- wurtzite AlN (space group P63mc), Y on Al's site next to a vacancy of N, charge 0, spin 1/2, about Cs symmetry, nucleus: N with 4 Al at 1.92 to 1.93 Å and 1 Y at 2.85 Å, 2.85 Å from the atom with the most spin: HSE06 ¹⁴N isotropic hyperfine coupling constant 22.1 MHz, ¹⁴N anisotropic hyperfine constant b (A∥ = a + 2b) 2.31 MHz, ¹⁴N nuclear quadrupole coupling constant 0.34 MHz, η$_{EFG}$ 0.15, net spin within the atom's Voronoi cell 0.054 electrons, local s-channel spin population (PAW-sphere projection) 0.007 electrons
- gaseous WOF, name: fluorooxotungsten: binary-encounter-Bethe (BEB) theory on G0W0 levels//ωB97X-D3(BJ) (remark: not checked against measurements) peak electron-impact total ionization cross section (TICS) 7.85 Å², electron energy at which the ionization cross section peaks 87 eV
- SiH3 adsorbed on Ru(10-15) precovered with 1.8 acac per nm², 1.69 nm² cell, acac: acetylacetonate: r2SCAN+rVV10//rev-vdW-DF2 (remark: the same calculation in rev-vdW-DF2 missed its lab check on clean surfaces) ΔE$_{form}$ (ref. SiH$_4$(g) and H$_2$(g)) -3.22 eV
- wurtzite ZnO(0001) sandwiched between short-circuited W-terminated WN(0001) electrodes, 8 cation planes thick, NiAs-type WN strained to fit the film, single domain: r2SCAN+rVV10 (remark: not checked against measurements) average out-of-plane polar cation–anion displacement in the bulk 0.63 Å
- cadmium(II) telluride, Cl-In pair (Cl$_\text{Te}$–In$_\text{Cd}$), q = 0: r2SCAN mean Bader charge on 3 Cd atoms at 3.1 Å from the defect centre 0.69 e, mean Bader charge on 3 Te atoms at 4.4 Å from the defect centre -0.62 e, mean Bader charge on 3 Te atoms at 4.6 Å from the defect centre -0.60 e, mean Bader charge on 3 Te atoms at 5.1 Å from the defect centre -0.58 e, mean Bader charge on 3 Cd atoms at 5.8 Å from the defect centre 0.60 e
- an O vacancy with added NH near the interface of amorphous HfO2 on amorphous SiO2, 0.3 Å into the amorphous HfO2 from interface 1: HISS (remark: one site in one model; a metastable level in HSE06; the same calculation in HSE06 missed its lab check) +2/+1 CTL referenced to the VBM of amorphous HfO$_2$ 1.63 eV, +1/0 CTL referenced to the VBM of amorphous HfO$_2$ 1.50 eV
- monoclinic hafnium dioxide (space group P2$_1$/c, No. 14), Sr-Cu pair (Sr$_\text{Hf}$–Cu$_\text{i}$), q = -1: r2SCAN Bader effective charge of an individual O atom at a distance of 1.6 Å from the defect center -1.28 e, Bader effective charge of an individual O atom at a distance of 1.7 Å from the defect center -1.28 e, Bader effective charge of an individual O atom at a distance of 2.4 Å from the defect center -1.29 e, Bader effective charge of an individual O atom at a distance of 2.6 Å from the defect center -1.35 e, Bader effective charge of an individual Hf atom at a distance of 2.7 Å from the defect center 2.60 e, Bader effective charge of an individual Hf atom at a distance of 2.8 Å from the defect center 2.59 e
- amorphous SiO$_2$ surface with 4.1 OH nm⁻², etch step (*O)SiF3 + HCl(g) + H2O(g) → *OH + H2O(g) + SiClF3(g) (HCl breaking the last Si-O back bond, with H2O as the proton's relay; once the site has reacted with 2 HF), site with one Si atom initially bonded to three F (1.56, 1.57, 1.57 Å) and one O (1.60 Å), 1.45 nm² surface cell: RPBE//r2SCAN+rVV10 (remark: not checked against measurements; one patch of a glass that a learned potential made; one site of one small amorphous model; the surface is metastable, as it has a lower form) net reaction energy including product desorption, relative to the separated reactants -0.01 eV, energy of the adsorbed products relative to the separated reactants, before desorption 0.14 eV, total desorption energy of both gaseous products -0.15 eV
- HCOOH* dissociation into COOH* + H* on the Ir(211) surface at an acac coverage of 1.6 nm⁻², 1.82 nm² cell, acac: acetylacetonate: rev-vdW-DF2 (remark: this method missed its lab check on clean surfaces' barriers; the layer has a lower arrangement that the search missed; counts from the reactant's rearranged layer; the top may be too high, as its layer is in a higher form than the reactant's; the search may have missed a lower arrangement of the layer) reverse E$_a$ relative to isolated adsorbed products 1.46 eV
- Cl-terminated Si(100)-(2×1) (one Cl per dimer atom), one impact of a neutral 25 eV Xe atom, normal incidence, b = 1.91 Å and 0.14 Å to Si atoms at 1.2 Å and 2.5 Å below the top respectively, T$_s$ = 0 K, taken at maximum projectile force: RPBE on r2SCAN geometries (remark: not checked against measurements; one trajectory, not a mean) potential energy referenced to the undisturbed surface and a distant projectile 10.03 eV
- amorphous In-Ga-Zn oxide (In:Ga:Zn = 3:1:2), O atom (bonded to 3 In and 1 Zn; to 4 In without the defect; 3.98 Å from the defect) at interstitial H (charge +1; as a hydroxyl; nearest metals Zn at 2.3 Å, Zn at 2.5 Å, Zn at 2.8 Å, Ga at 3.1 Å and Zn at 3.1 Å): r2SCAN (remark: such values missed their lab check; a learned potential made the glass) ¹⁷O C_Q 1.85 MHz, quadrupolar asymmetry 0.07
- alpha-aluminium oxide (space group R$\bar{3}$c, No. 167), vanadium atom occupying an Al lattice site, charge -1, spin 3/2, about C3 symmetry, nucleus: Al with 6 O at 1.84 to 2.01 Å, 2.78 Å from the atom with the most spin, mean of 3 alike: r2SCAN on HSE06 geometries ²⁷Al nuclear quadrupole coupling constant (NQCC) 1.61 MHz, net spin within the atom's Voronoi cell 0.005 electrons
- rhombohedral lanthanum aluminum oxide (space group R$\bar{3}$c, No. 167), As atom occupying a La lattice site: r2SCAN minimum As–O interatomic distance in charge state +2 1.79 Å, As dopant offset from the lattice site at q = +2 1.13 Å, minimum As–O interatomic distance in charge state 0 1.88 Å, As dopant offset from the lattice site at q = 0 0.72 Å, minimum As–O interatomic distance in charge state -1 1.91 Å, As dopant offset from the lattice site at q = -1 0.41 Å
- Ge(111) with one H bonded to every outermost Ge atom, etch step (*Ge)3Ge(NH2) + HCl(g) → (*Ge)2GeCl(NH2) + *GeH (HCl breaking the Ge-Ge back bond), A = 1.25 nm² per surface cell: RPBE//r2SCAN+rVV10 (remark: not checked against measurements) energy of reaction, separated reactants to product 0.89 eV
- an extra Ir atom in amorphous HfAl2O5, charge +1, mean over cells' lowest sites: r2SCAN (remark: a learned potential made the glass) net Bader charge of Ir 0.44 e, net spin moment 0.0 μB
- wurtzite GaN (space group P63mc), W on Ga's site, charge +1, 2 unpaired electrons: r2SCAN + T-matrix (remark: not checked against measurements; the defect's scattering is probably a little low; a charged defect's resonance can depend on the cell's size; leaves out scattering by the defect's spin or reorientation) lowest-lying phonon scattering resonance frequency, phase-shift derived, sharp or broad 2.5 THz
- bcc W Σ9 (114)[1$\bar{1}$0] symmetric tilt grain boundary, B diffusion: r2SCAN (remark: this method missed its lab check) activation enthalpy of diffusion in the [1$\bar{1}$0] direction, including any defect formation enthalpy 2.18 eV, activation enthalpy of diffusion in the [22$\bar{1}$] direction, including any defect formation enthalpy 4.43 eV, minimum activation energy over directions, referenced to bulk diffusion 0.48 eV, Q$_{gb}$,min − Q$_{bulk}$ + E$_{seg}$ -3.74 eV
- inward diffusion of N on Si/Ti-terminated TiSi$_2$ (C54) (131), axes a < b < c, the most weakly bound atom of an adsorbed layer of 9.5 N atoms/nm² (7 per cell), with the others left on the surface, from its most stable site on the surface to that up to 2.15 Å deep: BEEF-vdW + harmonic transition-state theory on rescaled rev-vdW-DF2 geometries and vibrations (remark: not checked against measurements; the layer reconstructs the surface, and other reconstructions may be lower; a lower route may have been missed) log₁₀ k (T = 200 °C, k in s⁻¹) -6.4, log₁₀ k (T = 300 °C, k in s⁻¹) -3.0, log₁₀ k (T = 400 °C, k in s⁻¹) -0.6
- amorphous indium-gallium oxide (1:5 In:Ga), O atom (bonded to 2 In and 1 Ga; 1.52 Å from the defect) at interstitial H (charge +1; as a hydroxyl; nearest metals Ga at 2.3 Å, Ga at 2.5 Å, In at 2.8 Å, Ga at 2.8 Å and In at 3.3 Å): LAK on r2SCAN geometries (remark: such values missed their lab check; a learned potential made the glass; includes a lasting rearrangement of the glass) ¹⁷O C_Q -3.05 MHz
- monoclinic ZrO2 (space group P21/c), Nb on Zr's site next to interstitial H, charge +1, spin 1/2, about C1 symmetry, nucleus: Nb with 7 O at 2.05 to 2.21 Å and 1 H at 2.34 Å, part of the defect and with the most spin: r2SCAN on HSE06 geometries (remark: transition-metal guests' couplings missed their lab check; much of the isotropic part may be the PAW potential's error; the PAW potential put a test molecule's isotropic part far off; the orbital term is left out, and may be large; in a test radical the isotropic part was over 25% off the all-electron value) isotropic HFCC of niobium-93 -276 MHz
- reaction RuCl2(CO)3* → RuCl2(CO)2* + CO* on Ru/Si-terminated CsCl-type RuSi(110) precovered with 3.1 N(CH3)2 per nm², lateral cell area: 0.97 nm²: RPBE//rev-vdW-DF2 (remark: the surface itself rearranges; the layer rearranges into a higher form than its reference, and a lower one may exist; further bonds break past the saddle) activation barrier relative to the adsorbed reactant 0.43 eV, energy of the activated complex relative to the reactant in the gas phase 0.23 eV, transition-state destabilization relative to the clean surface, both energies referenced to the gas (positive = less stable) 1.06 eV
- diamond:Sb (Fd-3m host, 3.12% Sb occupancy of the C sites, 5.5×10²¹ dopants per cm³), neutral dopants in a periodic supercell, undoped r2SCAN lattice parameters, without SOC: HSE06 on r2SCAN geometries (remark: not checked against measurements) VBM energy of the doped crystal relative to the pristine VBM, after alignment at the host cores 0.270 eV, retained spectral weight at the valence band maximum (VBM) 81 %, antimony character of the valence band edge 14 %, energy shift of the bottom of the conduction band on doping, with the cores of the host atoms lined up -0.401 eV, unfolded spectral weight of the conduction band minimum 91 %, Sb-projected weight of the conduction-band edge 21 %
- bare wurtzite ZnO(10-10), N atom (in C4H13N2Si; bonded to 2 C and Si) of the adsorbed product of the step SiH(NMe2)3 → SiH(NMe2)2* + NMe2*, coverage 0.75 per nm²: r2SCAN ΔSCF on r2SCAN+rVV10 geometries (remark: not checked against measurements; the product may have lower forms) chemical shift ΔE$_b$ of the N 1s core level relative to N with 2 C and one Si as bonded neighbours in an isolated HSi(NMe2)3 molecule 0.79 eV, initial-state term of the nitrogen 1s core-level shift (CLS), taking nitrogen bonded to 2 C and Si in an isolated SiH[N(CH₃)₂]₃ molecule as zero 1.86 eV, final-state effect in the N 1s core-level binding energy shift with respect to N coordinated to 2 C and Si in gas-phase 3DMAS -1.07 eV
- Ga substituting for Ti in amorphous Ti$_{42}$Si$_8$N$_{50}$, unweighted average over sites: PBEsol on r2SCAN geometries (remark: not checked against measurements; a learned potential made the glass; other atoms move most in some hops; only 2 sites gave a value; sites were chosen for an easy hop of the host's atom) difference in vacancy-mediated diffusion activation energy from Ti self-diffusion, taken as barrier difference less vacancy binding energy -0.39 eV
- H_i near the interfaces of the HfO$_2$/SiO$_2$/Si(110) stack, 1.8 Å into the amorphous SiO2 from interface 1, the upper (110) face of Si against SiO2, bonded to 1 O at charge +1, bonded to 1 Hf + 1 Si at charge -1: r2SCAN (remark: one site in one model; one charge is only metastable; the H stays a proton, with its electrons on the stack's own atoms; the same calculation in HSE06 missed its lab check) E$_t$ − E$_v$ (+1/0), Si 0.89 eV
- molybdenum (space group Im$\bar{3}$m, No. 229), Si adatom on the (110) surface, surface: vicinal (5 4 $\bar{1}$), unreconstructed, step direction: [1$\bar{1}$1], terrace width: 11.5 Å, coverage: 1 Si per 8.1 Å of step, site: terrace center, Mo neighbors: 4 (terrace): PBEsol vertical distance above the unrelaxed terrace plane 1.70 Å, minimum Si-Mo distance 2.42 Å
- rock salt ZnO with Hf on 2.08% of the cation sites and compensating vacancies on 2.08% of the cation sites, stress-free, one quasi-random Zn46HfO48 cell: r2SCAN (remark: not checked against measurements) lattice parameter a 4.276 Å
- amorphous 3:1:1 indium-gallium-zinc oxide, O atom (bonded to 2 In, 1 Ga and 1 Zn; 3.95 Å from the defect) at an O vacancy (charge 0; the missing O was bonded to 2 In and 1 Ga; nearest metals In at 1.6 Å, Ga at 1.7 Å, In at 2.2 Å, In at 3.1 Å and Zn at 3.5 Å): HSE06 on r2SCAN geometries (remark: such values missed their lab check; a learned potential made the glass; the sign means little, as η is near 1) ¹⁷O C_Q 2.18 MHz
- amorphous Ga-Zn oxide (Ga:Zn = 5:1), hydroxyl's H at interstitial H (charge -1; with two electrons trapped on metals): HSE06 on r2SCAN geometries (remark: such values missed their lab check, which had only other elements; a learned potential made the glass; some sites may ionize in a larger cell; some sites aren't minima in HSE06; most sites include a lasting rearrangement of the glass) absolute ²H quadrupole coupling constant C_Q, averaged over the 7 sites where the attached O is coordinated by 1 Ga and 1 Zn 0.277 MHz
- bare Pt(111), ordered monolayer of the amine C8H19N (R-NH2 → RNH2*, R = octyl): BEEF-vdW on rev-vdW-DF2 geometries (remark: not checked against measurements; a small difference, which magnifies errors) energy change per molecule added on taking the packing density from 3.75 to 4.28 per nm² (negative if energy is released) -0.6 eV, energy change per molecule added on taking the packing density from 4.28 to 5.00 per nm² (negative if energy is released) -0.1 eV
- •Si≡O3 defect near the SiO$_2$/Si(001) interface, 3.1 Å into the amorphous SiO2 from interface 1, total charge 0, reaction: Si• + HCl → Si-Cl + H: LC-ωPBE (remark: one path at one site in one model; not checked against measurements) activation energy of the forward reaction 0.72 eV, E$_{TS}$ − E$_{FS}$ 1.09 eV, E$_{FS}$ − E$_{IS}$ -0.37 eV
- elementary step AlH(CH$_3$)$_2$* → Al(CH$_3$)$_2$* + H* on NiAl(110) (Al/Ni termination, CH$_2$CHCH$_2$ precoverage 3.2 nm⁻²), lateral cell area: 0.94 nm²: optB88-vdW//rev-vdW-DF2 (remark: the same calculation in rev-vdW-DF2 missed its lab check on clean surfaces' barriers; the layer rearranges into a lower form than its reference) reverse E$_a$ relative to isolated adsorbed products 0.30 eV